interstitial In in amorphous Ta2O5, charge q = +3, average of all cells / PBEsol on r2SCAN geometries (remark: not checked against measurements; a learned potential made the glass) / barrier to migrate 10 Å from its lowest site: 1.95 eV
an extra La atom in fluorosilicate glass (SiOF) with 7% F, charge +1, mean over cells / HSE06 on r2SCAN geometries (remark: not checked against measurements; the glass is a bond-switching model; charge or spin leaves the guest in some cells; a lower path may be missing) / barrier to migrate 10 Å from its lowest site: 2.36 eV
interstitial Na atom in amorphous hydrogenated silicon carbonitride, a-SiCN:H, containing 21 at.% H, charge q = +1, average of all cells / DD-PBE0 on r2SCAN geometries (remark: not checked against measurements; the glass is a bond-switching model; the guest binds to a flaw of the glass in some cells) / barrier to migrate 10 Å from its lowest site: 1.69 eV
Ru atom added to borophosphosilicate glass (3 B : 2 P : 14 Si), charge q = +1, average of all cells / PBEsol on r2SCAN geometries (remark: not checked against measurements; the glass is a bond-switching model) / barrier to migrate 10 Å from its lowest site: 1.44 eV
interstitial Al in OSG (SiCOH) (a quarter of bridging linkages CH2), charge q = 0, average of all cells / DD-PBE0 on r2SCAN geometries (remark: not checked against measurements; the glass is a bond-switching model) / barrier to migrate 10 Å from its lowest site: 2.53 eV
an extra K atom in amorphous Ta2O5, charge +1, mean over cells / r2SCAN meta-GGA (remark: not checked against measurements; a learned potential made the glass; a lower path may be missing) / barrier to migrate 10 Å from its lowest site: 2.76 eV
interstitial Fe in amorphous SiO2, charge q = +1, average of all cells / r2SCAN meta-GGA (remark: this method missed its lab check; a learned potential made the glass) / barrier to migrate 10 Å from its lowest site: 0.64 eV
interstitial La atom in phosphosilicate glass with P/Si ratio 1/8, charge q = +1, average of all cells / PBEsol on r2SCAN geometries (remark: not checked against measurements; the glass is a bond-switching model; a lower path may be missing; a saddle is unconfirmed) / barrier to migrate 10 Å from its lowest site: 2.59 eV
interstitial Na in amorphous CaMgSi2O6, charge q = 0, average of all cells / PBEsol on r2SCAN geometries (remark: not checked against measurements; a learned potential made the glass; charge or spin leaves the guest in some cells) / barrier to migrate 10 Å from its lowest site: 2.02 eV
an extra Mg atom in amorphous SiBCN with 8% H, charge 0, mean over cells / PBEsol on r2SCAN geometries (remark: not checked against measurements; the glass is a bond-switching model; the guest binds to a flaw of the glass in some cells) / barrier to migrate 10 Å from its lowest site: 2.96 eV
extra Al atom in amorphous SiOₓ with x = 1.5, charge q = 0, average of all cells / r2SCAN+rVV10 on r2SCAN geometries (remark: not checked against measurements; the glass is a bond-switching model) / barrier to migrate 10 Å from its lowest site: 2.25 eV
an extra Li atom in amorphous SrTiO3, charge +1, mean over cells / DD-PBE0 on r2SCAN geometries (remark: not checked against measurements; a learned potential made the glass) / barrier to migrate 10 Å from its lowest site: 1.43 eV
extra K atom in amorphous SiOₓ with x = 1.5, charge q = +1, average of all cells / PBEsol on r2SCAN geometries (remark: not checked against measurements; the glass is a bond-switching model) / barrier to migrate 10 Å from its lowest site: 1.23 eV
Mo interstitial in carbon-doped oxide (SiCOH) with CH3:Si = 2:3, charge q = +1, average of all cells / r2SCAN+rVV10 on r2SCAN geometries (remark: not checked against measurements; the glass is a bond-switching model; a lower path may be missing; a saddle is unconfirmed) / barrier to migrate 10 Å from its lowest site: 2.07 eV
one extra Al atom in amorphous SiC:H containing 42% H, charge q = 0, average of all cells / r2SCAN+rVV10 on r2SCAN geometries (remark: not checked against measurements; the glass is a bond-switching model) / barrier to migrate 10 Å from its lowest site: 2.90 eV
interstitial Ir in amorphous HfO2, charge q = +1, average of all cells / HSE06 on r2SCAN geometries (remark: not checked against measurements; a learned potential made the glass; a lower path may be missing) / barrier to migrate 10 Å from its lowest site: 4.00 eV
interstitial Zn in amorphous In2O3, charge q = +2, average of all cells / r2SCAN meta-GGA (remark: not checked against measurements; a learned potential made the glass; a lower path may be missing) / barrier to migrate 10 Å from its lowest site: 1.96 eV
interstitial La in amorphous Si3N4, charge q = +1, average of all cells / HSE06 on r2SCAN geometries (remark: not checked against measurements; a learned potential made the glass; the guest binds to a flaw of the glass in some cells; a lower path may be missing; an electronic state is unsure) / barrier to migrate 10 Å from its lowest site: 6.97 eV
extra Mo atom in amorphous SiOₓ with x = 1.5, charge q = 0, average of all cells / r2SCAN+rVV10 on r2SCAN geometries (remark: not checked against measurements; the glass is a bond-switching model; an electronic state is unsure) / barrier to migrate 10 Å from its lowest site: 3.92 eV
single Cu impurity atom in fluorosilicate glass (FSG) (SiOF) with 7% F, charge q = +1, average of all cells / r2SCAN+rVV10 on r2SCAN geometries (remark: not checked against measurements; the glass is a bond-switching model) / barrier to migrate 10 Å from its lowest site: 0.62 eV
K interstitial in hydrogenated amorphous silicon nitride (a-SiN:H, 20 at.% H), charge q = +1, average of all cells / DD-PBE0 on r2SCAN geometries (remark: not checked against measurements; the glass is a bond-switching model; the guest binds to a flaw of the glass in some cells) / barrier to migrate 10 Å from its lowest site: 1.92 eV
interstitial In atom in amorphous hydrogenated silicon carbonitride, a-SiCN:H, containing 39 at.% H, charge q = +1, average of all cells / r2SCAN+rVV10 on r2SCAN geometries (remark: not checked against measurements; the glass is a bond-switching model) / barrier to migrate 10 Å from its lowest site: 1.05 eV
an extra Cu atom in silicon-rich hydrogenated amorphous silicon nitride (SiN:H) with 13% H, charge +1, mean over cells / DD-PBE0 on r2SCAN geometries (remark: not checked against measurements; the glass is a bond-switching model) / barrier to migrate 10 Å from its lowest site: 2.19 eV
an extra Cu atom in densified amorphous SiO2, charge 0, mean over cells / DD-PBE0 on r2SCAN geometries (remark: not checked against measurements; the glass is a bond-switching model) / barrier to migrate 10 Å from its lowest site: 1.05 eV